| compound | space group | system | method | result |
|---|---|---|---|---|
| tetragonal Ca3Y | No. 129 | neutral Y vacancy defect, supercell of 32 atoms | GAM | electronic DOS in a window of about ±0.4 eV centered on the Fermi energy 1.302 states/eV per atom |
| Mn2Fe3Co | P3m1 | Ru substituting for Co, 1 in 6 | TM | electronic DOS in a window of about ±0.4 eV centered on the Fermi energy 0.909 states/eV per atom; spin polarisation near the Fermi level 57.32 %; net spin magnetisation per cell 64.93 Bohr magnetons; largest atomic spin magnetic moment 2.432 Bohr magnetons |
| tetragonal MgRu2Ge2 | No. 139 | Pb-for-Mg substitution, 1 in every 5 substituted | GGA-PBEsol | electronic DOS in a window of about ±0.4 eV centered on the Fermi energy 0.416 states/eV per atom |
| Zr5Sn3P | P63/mcm | Sb substituting for Sn, 1 in 12 | HSE | electronic DOS in a window of about ±0.4 eV centered on the Fermi energy 0.382 states/eV per atom |
| cubic MgY3N | No. 221 | - | HSE | electronic DOS in a window of about ±0.4 eV centered on the Fermi energy 0.683 states/eV per atom |
| trigonal VZrS2Se2 | No. 164 | As-for-Se substitution, As doping level: 25% | rev-vdW-DF2 | electronic DOS in a window of about ±0.4 eV centered on the Fermi energy 0.464 states/eV per atom; spin polarisation near the Fermi level 23.39 %; net spin magnetisation per cell 1 Bohr magnetons; largest atomic spin magnetic moment 1.091 Bohr magnetons |
| hexagonal TiMo2GaC2 | No. 194 | Cd-for-Ga substitution, 1 in every 8 substituted | r2SCAN+D3(BJ)-ATM | electronic DOS in a window of about ±0.4 eV centered on the Fermi energy 0.403 states/eV per atom |
| tetragonal AgCu2Al | No. 99 | neutral Ag-on-Cu antisite defect (8-fold site), supercell of 32 atoms | PBEsol+D3(BJ) | electronic DOS in a window of about ±0.4 eV centered on the Fermi energy 0.266 states/eV per atom |